[WC] SnCd4Ge3As8 [I-4m2] (remark: doubtful: it includes the strain energy of another functional's geometry): ΔE_mix vs. P-4m2 CdGeAs2 and P-4m2 CdSnAs2 = 3.850 meV per atom